| Crystal | Space group | Method | Formation energy [eV/atom] |
|---|---|---|---|
| lanthanum ruthenium germanide (LaRuGe) | P4/nmm, No. 129 | r²SCAN+rVV10 | -0.7 |